DFT results

Formula	Symmetry	System	Functional	Remark	Result
C4Si2TaW	P3m1	-	HSE06	-	mean atomic volume 11.8 Å³ per atom
CGeSi6	R3m	under 15 GPa pressure	SevenNet-0 (machine-learned potential)	without LO-TO splitting	highest optical phonon frequency at Γ 722 cm⁻¹
AgAu3Pd4	R-3m	-	PBEsol	-	ΔHf -0.07 eV per atom
HfCo2In	Immm	-	PBEsol+DMFT	-	maximum PM-phase persistent d-shell moment 0.481 Bohr magnetons; largest instantaneous d-electron local moment 1.462 Bohr magnetons; quasiparticle mass enhancement 1.987
CoZnZr	Cmcm	+0.8% strain applied along the [001] axis	PBEsol	-	mean atomic volume 14.9 Å³ per atom
AuBrCs2	P4/mmm	cell parameters taken from Cs2AuCl	r2SCAN	-	frequency of the lowest Γ-point optical mode (negative values denote imaginary frequencies) 49.90 cm⁻¹
Br6Ca2Sr	P-62m	-	vdW-DF2	-	frequency of the lowest Γ-point optical mode (negative values denote imaginary frequencies) -83.54 cm⁻¹
Sn2HfGeN4	Cm	-	DD-RSH-CAM	-	theoretical band gap 1.91 eV